* Ca2Pt3Ge5 (Cmc2_1, No. 36): r²SCAN mean Bader basin volume (Ca) 12.5 Å³, mean Bader basin volume (Pt) 23.5 Å³, mean Bader basin volume (Ge) 17.5 Å³
* Sc5In6 (Immm, No. 71): r²SCAN mean Bader basin volume (Sc) 13.4 Å³, mean Bader basin volume (In) 31.7 Å³
* K2NpI4Cl2 (C2/m, No. 12): r2SCAN+U mean Bader basin volume (K) 25.7 Å³, mean Bader basin volume (Np) 20.1 Å³, mean Bader basin volume (I) 54.4 Å³, mean Bader basin volume (Cl) 36.8 Å³
* RbBa4F10 (I4/mmm, No. 139): r²SCAN mean Bader basin volume (Rb) 25.5 Å³, mean Bader basin volume (Ba) 24.2 Å³, mean Bader basin volume (F) 17.0 Å³
* Co3O2F4 (P-1, No. 2): r2SCAN+U mean Bader basin volume (Co) 8.2 Å³, mean Bader basin volume (O) 12.5 Å³, mean Bader basin volume (F) 12.0 Å³
* Cs3Ba2UTe6 (C2/m, No. 12): r2SCAN+rVV10 mean Bader basin volume (Cs) 42.2 Å³, mean Bader basin volume (Ba) 30.0 Å³, mean Bader basin volume (U) 22.4 Å³, mean Bader basin volume (Te) 54.5 Å³
* Fe3Co2Ga3 (R3m): r²SCAN mean Bader basin volume (Fe) 11.6 Å³, mean Bader basin volume (Co) 12.3 Å³, mean Bader basin volume (Ga) 12.5 Å³
* Na3Mn2PuS6 (C2/m, No. 12): r²SCAN mean Bader basin volume (Na) 9.2 Å³, mean Bader basin volume (Mn) 11.0 Å³, mean Bader basin volume (Pu) 18.6 Å³, mean Bader basin volume (S) 29.3 Å³
* ErCu4Ag (F-43m, No. 216): r²SCAN mean Bader basin volume (Er) 14.5 Å³, mean Bader basin volume (Cu) 13.5 Å³, mean Bader basin volume (Ag) 18.7 Å³
* AgMnIn4S8 (R3m, No. 160): r²SCAN mean Bader basin volume (Ag) 22.2 Å³, mean Bader basin volume (Mn) 10.7 Å³, mean Bader basin volume (In) 16.2 Å³, mean Bader basin volume (S) 26.6 Å³
* C17H11Cl2N3Zn (P-1, No. 2): r2SCAN+rVV10 mean Bader basin volume (Zn) 12.0 Å³, mean Bader basin volume (C) 10.0 Å³, mean Bader basin volume (N) 13.9 Å³, mean Bader basin volume (H) 6.5 Å³, mean Bader basin volume (Cl) 34.3 Å³
* Ba3GaSb3 (Pnma, No. 62): r2SCAN+rVV10 mean Bader basin volume (Ba) 30.4 Å³, mean Bader basin volume (Ga) 22.1 Å³, mean Bader basin volume (Sb) 49.9 Å³
* AgAu2Sn3 (Pnma, No. 62): r²SCAN mean Bader basin volume (Ag) 18.8 Å³, mean Bader basin volume (Au) 24.5 Å³, mean Bader basin volume (Sn) 22.3 Å³
* Cs4Au6Se5 (P31m, No. 157): r2SCAN+rVV10 mean Bader basin volume (Cs) 37.7 Å³, mean Bader basin volume (Au) 31.9 Å³, mean Bader basin volume (Se) 32.1 Å³
* K3La2BiTe6 (C2/m, No. 12): r2SCAN+rVV10 mean Bader basin volume (K) 22.7 Å³, mean Bader basin volume (La) 23.8 Å³, mean Bader basin volume (Bi) 26.8 Å³, mean Bader basin volume (Te) 51.8 Å³
* NaCuSe3 (C2/c, No. 15): r²SCAN mean Bader basin volume (Na) 10.9 Å³, mean Bader basin volume (Cu) 13.2 Å³, mean Bader basin volume (Se) 31.1 Å³